Ti4MoN4 (space group I4/m), (100) surface, 9.9 Å film
functional: PBEsol
γ_surf: 2.53 J/m^2

(100)-oriented tetragonal K2CdSnS4 surface (space group I-4), film thickness 7.2 Å
functional: HSE06
γ_surf: 0.22 J/m^2